HSE06+D3(BJ) predicts that S_Se in 2H-niobium diselenide (1/16 substitution) (remark: doubtful: the cells may differ in a second way, such as a distortion that only some of them made, so their differences needn't come from the stated change) has an average DOS within approximately ±0.4 eV of the Fermi level of 0.511 states/eV per atom.
PBEsol predicts that neutral V_Cu in copper chromium oxide (Cu6CrO8) (space group Fm-3m) (30-atom host supercell) has an average DOS within approximately ±0.4 eV of the Fermi level of 0.409 states/eV per atom, a spin polarization P close to the Fermi level of 3.17 %, a net μ_spin per cell of 4.337 Bohr magnetons and a max. atomic spin moment ms of 2.148 Bohr magnetons.
PET-OMAD-S (machine-learned potential) predicts that ZrTiPt2Pd4 intermetallic (space group P4/mmm) has a mixing energy relative to ZrPtPd2 and TiPtPd2 in the P4/mmm structure of 6.128 meV per atom.
HSE06 gives Al2Ga2NPAs2 (space group C2) a heat of formation of -0.54 eV/atom.
r²SCAN predicts that Cd3Zn2SeTe4 (space group R3m) has a directionally averaged hole effective mass (harmonic mean) of 0.241 m₀.
PBEsol gives the (110) face of zirconium rhodium nitride (Zr3RhN) (space group Cmcm) (12.5 Å thick film) a work function of 3.32 eV.
MS1 predicts that Na3Sr3La3OF17 (space group P1) has a max. atomic spin moment ms of 0.731 Bohr magnetons.
HSE06 predicts that neutral V_Mg (6-fold site) in SrMg5Bi4 intermetallic (space group P-3m1) (40-atom supercell, elemental reference states) (remark: doubtful: it includes the strain energy of another functional's geometry) has an energy of formation of 1.82 eV.